Mn2Co4GaSi (manganese cobalt gallium silicide) (R-3m), neutral Mn-on-Si antisite (Mn_Si), pure-element reservoirs, 32-atom supercell | r²SCAN (remark: doubtful: it includes the strain energy of another functional's geometry) | formation enthalpy: 1.68 eV